| compound | space group | case | method | remark | result |
|---|---|---|---|---|---|
| vacuum-separated Hf0.5Zr0.5O2 (001) slab containing 6 cation planes and constructed from the tetragonal structure (space group P42/nmc) | - | indexed on a 3.6 × 3.6 × 5.2 Å cell, Hf and Zr in alternate planes, with 2 × (O replaced by 2 F) on each face per 26 Å² cell | r²SCAN+rVV10 | not checked against measurements; the film left that phase as it relaxed, and what it became depends on the search | d_1,2 (cation layers numbered from the surface, mean of both surfaces) 2.559 Å; d_2,3 (cation layers numbered from the surface, mean of both surfaces) 2.536 Å; d_3,4 (cation layers numbered from the surface, mean of both surfaces) 2.541 Å |
| a-SiO2 with 4.1 OH groups per nm² after chemisorption of Ru(PhEt)(Et-chd) at a surface O-H site to form O-Ru(PhEt)(Et-chd·H)* | - | reaction Ru(PhEt)(Et-chd·H)* + H2 → Ru(Et-chd·H)(H2)* + PhEt, 1.45 nm² cell | optB88-vdW//r²SCAN+rVV10 | not checked against measurements; a lower path may exist; from a constrained structure, not a true saddle; one patch of a glass that a learned potential made; the precursor's own reaction is doubtful; the slab has a lower form | energy barrier with respect to the adsorbed state 1.99 eV; energy of the transition state with respect to the separated reactants 1.88 eV |
| IrAl | Pm-3m, No. 221 | P interstitial, under 1 bar of P2, if no compound forms | r²SCAN | not checked against measurements; the real crystal is probably full of vacancies, unlike this ideal one; the small cell strains the interstitial, raising its energy | log10 of the phosphorus solubility (atoms per host atom) at 100 °C -86.1; log10 of the phosphorus solubility (atoms per host atom) at 400 °C -49.7; log10 of the phosphorus solubility (atoms per host atom) at 800 °C -32.7 |
| Ti monomer on Ir(111) | - | - | RPBE | the same calculation in r2SCAN+rVV10 missed its lab check on barriers | ΔE_hop, easy direction 0.397 eV |
| the reaction hfac* + N2H4* → Hhfac* + NH2NH* on Cu(111) | - | Hhfac: hexafluoroacetylacetone (enol), hfac: hexafluoroacetylacetonate | rev-vdW-DF2 | not checked against measurements | reaction energy for separately adsorbed reactants and products 0.16 eV |
| unsupported (001) thin film of β-phase (C2/m) Ga2O3 with a thickness of 6 cation layers | - | indexed on a 12.2 × 3.0 × 5.8 Å cell, 2×1 cell, with 1 NH3 taken up on each face per 37 Å² cell | r²SCAN+rVV10 | not checked against measurements | d_1,2 (cation layers numbered from the surface, mean of both surfaces) 2.723 Å; d_2,3 (cation layers numbered from the surface, mean of both surfaces) 2.932 Å; d_3,4 (cation layers numbered from the surface, mean of both surfaces) 2.710 Å |
| zinc-blende Ge0.5Si0.5 | F-43m, No. 216 | Fe interstitial, ordered model, neutral, 2 unpaired electrons | PBEsol (partly with r²SCAN force constants) + T-matrix | not checked against measurements; leaves out scattering by the defect's spin or reorientation; from a small supercell, whose images affect the defect strongly; the real, disordered material conducts heat much less well | resonant frequency of phonon–defect scattering 4.4 THz |
| an isolated pair of neutral Ne and V atoms | - | lowest electronic state found, spin-unrestricted | scalar-relativistic Hartree-Fock | unlike r2SCAN's | Nα − Nβ at R = 0.6 Å 3; Nα − Nβ at R = 0.7 Å 3; Nα − Nβ at R = 0.8 Å 3; Nα − Nβ at R = 0.9 Å 5; Nα − Nβ at R = 1 Å 3; Nα − Nβ at R = 1.3 Å 3 |
| Ag | Fm-3m, No. 225 | O interstitial | r²SCAN + defect scattering theory | - | dρ_0/dc (c → 0) 6.19 μΩ cm per at.% |
| unsaturated bond on a C atom bonded to three Si atoms, close to the interface of Al2O3 on 4H-SiC(0001) | - | 0.9 Å into the 4H-SiC from interface 2, the C face, (000-1), of 4H-SiC against Al2O3, total charge +1, reaction: among the atoms of C-H + H in a bond of the channel, a step that breaks C-Si, C-H and Al-H and forms C-H and C-Al | HISS | one path at one site in one model; the reactants have a lower arrangement; the same calculation in HSE06 missed its lab check | energy of the initial state relative to the neutral dangling bond alone, H2 in the gas and a hole at the valence edge of 4H-SiC -2.99 eV |
| clean Al(111) | - | surface Al atom (bonded to 8 Al, and to O of the adsorbate; 0.2 Å above the adsorbate-free surface's top heavy atom) beside the adsorbed product of the step MoO2Cl2 → MoO2Cl* + Cl*, coverage 0.91 per nm² | r²SCAN ΔSCF on r²SCAN+rVV10 geometries | its lab check passed, but had no case like this; not fully relaxed in its magnetic state; the product may have lower forms | binding energy Eb of the aluminum 2p3/2 level with respect to the Fermi energy after calibration to one experimental line 72.89 eV; binding energy offset of the aluminum 2p3/2 photoemission peak from the substrate's own peak 0.24 eV; initial-state Al 2p3/2 chemical shift referenced to the substrate signal 0.05 eV; final-state component of the Al 2p3/2 CLS (referenced to the substrate line) 0.19 eV |
| elementary step Rh(cyclo[CCH2CH2CHCHCH2CH2CH])(ads) → Rh(ads) + cyclo[CCH2CH2CHCHCH2CH2CH](ads) on the Rh(211) surface | - | - | optB88-vdW//rev-vdW-DF2 | the same calculation in rev-vdW-DF2 missed its lab check; DFT didn't follow the whole path; the saddle is mainly another motion than the bond's breaking | reaction barrier measured from the adsorbed reactant 1.53 eV |